Formula & Symmetry & Case & Functional & Remark & Result \\
\hline
Si3N4 on the polar faces of GaN & - & N atom (bonded to 2 Si at 1.73 to 1.74 Å and 1 Ga at 1.88 Å; 2.9 Å from the defect's centre; 1.1 Å into the amorphous Si3N4 from the interface at the Ga face (0001) of GaN) at an N dangling bond (backed by two Si and one Ga) (charge -1; 1.3 Å into the amorphous Si3N4 from the interface at the Ga face (0001) of GaN) in a stack & PBEsol ΔSCF on HSE06 geometries & atoms' shifts narrowly missed their lab check; one small model of the interface; includes this model's interface dipole & core-level N 1s binding-energy shift (relative to the mean line inside the GaN without the defect) -1.00 eV; initial-state part of the N 1s shift (relative to the mean line inside the GaN without the defect) -1.53 eV; final-state (screening) part of the N 1s shift (relative to the mean line inside the GaN without the defect) 0.53 eV \\
HfO2 & Pca21 & Si on Hf's site next to Zr on Hf's site, charge 0, C1 symmetry, atom: the defect's Si, with 5 O as neighbours & r2SCAN & - & on-site force constant (stiffest axis, with all other atoms held) 25.2 eV/Å²; on-site force constant (middle axis, with all other atoms held) 21.8 eV/Å²; on-site force constant (softest axis, with all other atoms held) 15.8 eV/Å² \\
atomic H adsorbed on Ru(10-15) precovered with 3.0 tmm per nm² & - & 1.35 nm² cell, tmm: trimethylenemethane & r2SCAN+rVV10//rev-vdW-DF2 & the same calculation in rev-vdW-DF2 missed its lab check on clean surfaces; the search may have missed a lower arrangement of the layer & formation energy (against H2(g)) -0.54 eV; change in adsorption energy from the clean surface (positive if weaker) 0.22 eV \\
reaction Al(CH3CH(CH2)CH3)I2* → Al(CH3CH(CH2)CH3)I* + I* on Al/Cu-terminated θ-CuAl2(101) & - & - & rev-vdW-DF2 & - & Al-I distance in the transition state (breaking bond) 3.18 Å; magnitude of the transition state's imaginary frequency (rigid slab) 33 cm-1; net Bader charge on the adsorbate in the transition state -0.22 e; zero-point correction to the forward barrier 0.00 eV \\
single Ge vacancy in the near-interface region of SiO2 on (001)-oriented Ge & - & 3.4 Å deep on the Ge side of interface 1, 4 Ge bonds at the site & HSE06 & one site in one model; one charge is only metastable; a nearby site is lower; a lower state of another sort isn't counted; not converged with the cell's size; this method missed its lab check & transition level above valence band of Ge (+1/0) -0.23 eV; transition level below conduction band of Ge (+1/0) 0.90 eV; transition level above valence band of amorphous SiO2 (+1/0) 3.16 eV; transition level below conduction band of amorphous SiO2 (+1/0) 4.31 eV; transition level above valence band of Ge (0/-1) -0.07 eV; transition level below conduction band of Ge (0/-1) 0.73 eV \\
gas-phase ligand exchange Rh(EtCp)(cod) + AlH3 → RhH(cod) + AlH2(EtCp) & - & cod: 1,5-cyclooctadiene & ωB97X-D3(BJ) & - & transition-state entropy at 298 K and 1 bar (relative to the separated reactants, singlet path, step 1 of 2) -163.5 J/(mol K); zero-point contribution to the transition-state enthalpy (relative to the separated reactants, singlet path, step 1 of 2) 7.1 kJ/mol \\
β-Si3N4(0001) (F: 6.0 nm⁻², NH: 6.0 nm⁻²) & - & etch step (*N)SiF3 + CH3F(g) → *N(CH3) + SiF4(g) (CH3F breaking the last Si-N back bond; once the site has reacted with 2 HF), in-plane cell area of 1.50 nm² & HSE06-D3(BJ)//r2SCAN+rVV10 & one edge is a state of the slab's back & lowest unoccupied level of the slab (after the step, with any gaseous product gone, relative to vacuum) -1.64 eV \\
α-alumina & R-3c & carbon–gallium defect pair (C_{Al}–Ga_{Al}), charge 0, spin 1/2, about C1 symmetry, nucleus: O with 4 Al at 1.84 to 1.97 Å, 2.56 Å from the atom with the most spin & DD-PBE0 on HSE06 geometries & this charge is never the stable one & isotropic ¹⁷O hyperfine coupling a -7.93 MHz; axial ¹⁷O hyperfine coupling b (A∥ = a + 2b) -2.98 MHz; quadrupole coupling eQVzz/h of ¹⁷O 2.54 MHz; net spin on the atom (in its Voronoi cell) 0.019 electrons \\